Simulation summary

transition state in the aqueous cleavage of the Si-O bond of Si(CH3)3-OSiH3 (a cluster model of a low-k organosilicate) by HF2⁻ with NH4⁺, 3 further explicit waters, etchant at 1 mol/L, its parts already together, direct path with no adduct; at this point: Si-F forms, Si-O breaks and H transfer by B3LYP-D4/C-PCM → Si–O_LG distance (LG: leaving group) 1.995 angstrom, magnitude of the imaginary wavenumber 169 1/cm, Si···F distance for the bond being formed 1.890 angstrom, ∠(forming bond, bond to LG) 174 degrees
amorphous MoO3 with 4.1 OH per nm² (a model of molybdenum's native oxide), reaction [C4H9O3P]H* + MoO2Cl2 → [C4H9O3P]MoO2Cl* + HCl at a full inhibitor layer of butylphosphonic acid (bound by BuPO3H2 + OH* → PC4H10O3* + H2O; 3.4 per nm²), less one molecule per cell,, 1.46 nm² cell by HSE06-D3(BJ)//r²SCAN+rVV10 (remark: not checked against measurements; one patch of a glass that a learned potential made; the reference layer relaxed to a lower form) → energy of the adsorbed products relative to the separated reactants -0.71 eV
a-InGaZnO4 (cooling rate 270 K/ps), O atom (bonded to 1 In and 2 Ga at 1.84 to 2.23 Å), defect-free, quenched sample 1 by HSE06 on r²SCAN geometries (remark: such values missed their lab check; a learned potential made the glass) → C_Q(¹⁷O) 5.02 MHz
non-polar orthorhombic (Pbcn) HfO2 with La on 6.25% of the cation sites and Mo on 3.12% of the cation sites, stress-free, one quasi-random Hf29La2MoO64 cell by r²SCAN+rVV10 → average Bader charge per La atom 2.17 e, average Bader charge per Hf atom 2.73 e, average Bader charge per Mo atom 2.89 e, average Bader charge per O atom -1.35 e